DFT results

DFT (r2SCAN) run on an SnS-type monolayer of GeS, at -2% strain along the armchair axis with the other axis held, in a form with the polar displacement turned along the zigzag axis, on the polar form's lattice (remark: not checked against measurements) finished: ΔE vs. the polar structure = 861.16 meV per 4-atom cell
r2SCAN+rVV10 run on SnS-type SnTe monolayer, in a form with no polar shift, on its own relaxed lattice (remark: not checked against measurements) finished: ΔE vs. the polar structure = 8.18 meV per 4-atom cell
DFT (r2SCAN) run on an SnS-type monolayer of SnS, at +4% biaxial strain, in a form with the cell's two metals shifted opposite ways, on the polar form's lattice (remark: not checked against measurements) finished: ΔE vs. the polar structure = 111.04 meV per 4-atom cell
DFT (r2SCAN) run on SnS-type GeSe monolayer, at +2% biaxial strain, in a form with the cell's two metals shifted opposite ways, on the polar form's lattice (remark: not checked against measurements) finished: ΔE vs. the polar structure = 221.02 meV per 4-atom cell